{"compound": "N diffusion along the coincidence interface of Rh(111) with bcc Ta(110)", "system": "domain matching at 6:5 surface unit cells, 19.5° twist, Ta carrying strains of -0.4% and -2.4%", "method": "r²SCAN", "remark": "this method missed its lab check; an idealized interface; the defect probably lies lower away from the interface; a lower state lies just beyond the searched zone", "interstitial N energy relative to the most stable N site there [eV]": 0.00}